{"compound": "hafnium ditelluride", "space_group": "No. 164", "system": "same cell size and shape as PdTe2", "method": "optB88-vdW", "electronic density of states near the Fermi level (within about 0.2 eV) [states/eV per atom]": 0.265, "average electron speed at the Fermi level [10⁵ m/s]": 4.721}
{"compound": "Cu2Al3", "space_group": "P-3m1", "method": "DFT (PBE)", "volume [Å^3/atom]": 15}
{"compound": "ordered Sn0.5Ge0.5", "space_group": "No. 119", "method": "rev-vdW-DF2", "remark": "doubtful: it includes the strain energy of another functional's geometry", "ΔHf [eV atom⁻¹]": 0.1}
{"compound": "MnAl4", "space_group": "No. 229", "method": "DFT-LDA", "remark": "doubtful", "electronic density of states near the Fermi level (within about 0.4 eV) [states/eV per atom]": 0.531}
{"compound": "Ti4C3N", "space_group": "No. 221", "system": "+3% [001] uniaxial strain", "method": "GFN1-xTB (tight binding)", "E_strained − E_unstrained [meV per atom]": 9.028, "applied uniaxial stress (σ > 0 for tension) [GPa]": 9.318}
{"compound": "manganese(II) selenide", "space_group": "No. 225", "method": "MACE-MPA-0 (machine-learned potential)", "remark": "not the ground state", "Hill shear modulus [GPa]": 30.15, "E_Hill [GPa]": 77.08, "elastic constant C11 [GPa]": 109.7, "elastic constant C12 [GPa]": 32.06, "elastic constant C44 [GPa]": 25.43, "isotropic Poisson ratio (VRH)": 0.278}
{"compound": "chalcopyrite AgAlSe2", "space_group": "I-42d", "system": "+3% biaxial strain in the (110) plane", "method": "PET-MAD-S 1.6 (machine-learned potential)", "frequency of the lowest Γ-point optical mode (negative values denote imaginary frequencies) [cm-1]": 33.06}
{"compound": "antimony sulfide", "system": "nanosheet, uniaxial Δa/a0 = +1.6%, with a the shortest lattice vector", "method": "PBE+D4", "ionization energy [eV]": 5.8}
{"compound": "LaLuAl2O6", "space_group": "No. 155", "method": "DFT (PBEsol)", "volume [Å^3/atom]": 10}
{"compound": "B1 aluminium phosphide", "method": "MACE-MPA-0 (machine-learned potential)", "Hill shear modulus [GPa]": 51.36, "E_Hill [GPa]": 130.8, "ΔE relative to the ZB phase [meV per atom]": 296.1, "isotropic Poisson ratio (VRH)": 0.274, "aggregate compressional wave velocity VP [km s⁻¹]": 7.461, "polycrystalline shear wave velocity [km s⁻¹]": 4.164}
{"compound": "MgZnW2O8", "space_group": "No. 3", "system": "+2.4% [001] uniaxial strain", "method": "DFT (PBEsol)", "unit cell dimension a [Å]": 4.647, "unit-cell edge length b [Å]": 5.658, "cell length c [Å]": 5.048, "ρ [g/cm3]": 7.323, "average distance from each atom to its closest neighbor [Å]": 1.886, "shortest Zn–neighbor distance in the first coordination shell [Å]": 2.032}
{"compound": "MnFeNi2", "space_group": "No. 47", "method": "DFT (PBE)", "distance from Ni to its farthest first-shell neighbor [Å]": 2.684}
{"compound": "ordered Ge0.25Si0.75O2", "space_group": "No. 5", "system": "+1.2% biaxial strain parallel to (001)", "method": "DFT (PBEsol)", "volume [Å^3/atom]": 15}
{"compound": "Fe4Co3Pt", "space_group": "No. 65", "method": "DFT (PBEsol)", "electronic density of states near the Fermi level (within about 0.2 eV) [states/eV per atom]": 0.991, "electron spin polarization in an energy window around EF [%]": -69.15, "highest spin magnetic moment among all atomic sites [Bohr magnetons]": 2.796}
{"compound": "ordered Hf0.25Zr0.75Se2", "space_group": "No. 12", "method": "DFT (PBEsol)", "electronic density of states near the Fermi level (within about 0.4 eV) [states/eV per atom]": 0.341}
{"compound": "Tl4Ga4SSe7", "space_group": "No. 156", "method": "PBE+D3(BJ)", "volume [Å^3/atom]": 27}
{"compound": "ordered Al0.5Ga1.5O3", "space_group": "No. 146", "system": "-0.8% biaxial strain parallel to (10-10)", "method": "PBE+D3", "electron band mass [mₑ]": 0.28}
{"compound": "Co2Ni", "space_group": "I4/mcm", "method": "DFT-LDA", "electronic density of states near the Fermi level (within about 0.2 eV) [states/eV per atom]": 1.241, "electron spin polarization in an energy window around EF [%]": -74.28, "highest spin magnetic moment among all atomic sites [Bohr magnetons]": 1.670}
{"compound": "ZrTiS2Se2", "system": "nanosheet, uniaxial Δa/a0 = +1%, with a the shortest lattice vector", "method": "PET-OMat-S (machine-learned potential)", "E_strained − E_unstrained [meV per atom]": 0.731, "in-plane uniaxial stress (+ tensile, − compressive) [N/m]": 0.618}
{"compound": "Fe2PtCo9", "space_group": "No. 123", "method": "MACE-MPA-0 (machine-learned potential)", "Hill shear modulus [GPa]": 77.80, "E_Hill [GPa]": 203.4, "elastic constant C11 [GPa]": 239.3, "elastic constant C12 [GPa]": 135.4, "elastic constant C13 [GPa]": 153.8, "elastic constant C33 [GPa]": 219.6}
{"compound": "Cd3ZnSe2Te2", "space_group": "No. 156", "method": "DFT (PBE)", "elastic constant C44 [GPa]": 12.29, "isotropic Poisson ratio (VRH)": 0.346, "aggregate compressional wave velocity VP [km s⁻¹]": 3.277, "polycrystalline shear wave velocity [km s⁻¹]": 1.590, "θD from elastic constants [K]": 168.8}
{"compound": "YIn5N6", "space_group": "P2/m", "method": "PET-OMAD-S (machine-learned potential)", "remark": "without LO-TO splitting", "ω_max(Γ) [cm-1]": 561}
{"compound": "sulphur", "space_group": "No. 154", "system": "-0.75% biaxial strain parallel to (0001)", "method": "r²SCAN+D4", "electron band mass [mₑ]": 0.63}
{"compound": "MgSnZn2O4", "space_group": "C2/m", "method": "PBE+D3(BJ)", "ΔHf [eV atom⁻¹]": -1.6}
{"compound": "MgCdZn2O4", "space_group": "No. 25", "method": "r2SCAN meta-GGA", "electron band mass [mₑ]": 0.22}
{"compound": "CuAl3", "space_group": "No. 123", "method": "DFT (PBE)", "ΔHf [eV atom⁻¹]": -0.1}
{"compound": "aluminum antimonate", "space_group": "No. 154", "method": "DFT (PBEsol)", "remark": "doubtful", "hole effective mass mh* harmonically averaged over directions [mₑ]": 9.231}
{"compound": "Cd3S2Se", "space_group": "No. 44", "method": "r²SCAN+D3(BJ)", "ΔHf [eV atom⁻¹]": -0.8}
{"compound": "HfNbV2O8", "space_group": "No. 12", "system": "+2.4% biaxial strain parallel to (100)", "method": "DFT (PBE)", "net magnetic moment μ [Bohr magnetons per atom]": 0.2}
{"compound": "InSbTe3", "system": "nanosheet, biaxially strained in plane by -0.75%", "method": "DFT (PBE)", "remark": "doubtful", "ionization energy [eV]": 4.8}
{"compound": "W3Pt", "space_group": "No. 65", "system": "under 4.5 GPa pressure", "method": "PBE+rVV10L", "electronic density of states near the Fermi level (within about 0.2 eV) [states/eV per atom]": 0.538, "average electron speed at the Fermi level [10⁵ m/s]": 5.637}
{"compound": "LiBiSe2", "space_group": "No. 166", "method": "vdW-DF-cx", "volume [Å^3/atom]": 24}